Simulation summary

- S<sub>4</sub>SnU in C2/m: r2SCAN+SOC bandgap (r2SCAN, SOC included) 0.00 eV
- LaPtI in P-3m1: r2SCAN+SOC bandgap (r2SCAN, SOC included) 1.14 eV
- C<sub>10</sub>H<sub>14</sub>AgNO<sub>6</sub>S in P2<sub>1</sub>: r2SCAN+SOC bandgap (r2SCAN, SOC included) 2.41 eV
- F<sub>10</sub>Se<sub>2</sub>Sr in C2/c: r2SCAN+SOC bandgap (r2SCAN, SOC included) 5.25 eV
- K5LaO4 in Immm: r2SCAN+SOC bandgap (r2SCAN, SOC included) 2.03 eV
- C<sub>11</sub>H<sub>10</sub>Cl<sub>2</sub>N<sub>2</sub>O<sub>4</sub> in P-1: r2SCAN+SOC bandgap (r2SCAN, SOC included) 2.52 eV
- Hf2Pd2AlBi in I-42d: r2SCAN+SOC bandgap (r2SCAN, SOC included) 0.46 eV
- Sr2PbSe3 in Immm: r2SCAN+SOC bandgap (r2SCAN, SOC included) 1.85 eV
- BaSnO3 in P21/c: r2SCAN+SOC bandgap (r2SCAN, SOC included) 3.12 eV [experimental value: BaSnO3 (perovskite, Pm-3m): band gap = 3.1 eV]
- Mg(SCN)<sub>2</sub>·4H<sub>2</sub>O in P2<sub>1</sub>/c: r2SCAN+SOC bandgap (r2SCAN, SOC included) 4.69 eV
- lead monoxide in Pnma: r2SCAN+SOC bandgap (r2SCAN, SOC included) 1.97 eV [experimental value: PbO (litharge (α, tetragonal), P4/nmm): band gap = 1.9 eV]
- Ge<sub>3</sub>O<sub>4</sub> in P4<sub>2</sub>/mbc: r2SCAN+SOC bandgap (r2SCAN, SOC included) 2.52 eV